DFT results

Within r2SCAN meta-GGA, ZrPt5Al(2 0 -1) surface (C2/m) is found to have an E_vac − EF of 4.72 eV.
The (110) surface of CaIrSi (P213) was studied in r2SCAN meta-GGA, where its specific surface energy equals 1.07 J m-2.
Within HSE06 hybrid DFT, vanadium(II) phosphate (P2_1/c) is found to have a ΔEf of -2.48 eV per atom.
Mg5Ta4O15 (P1) was studied in r2SCAN meta-GGA, where its volume equals 11.0 Å^3/atom.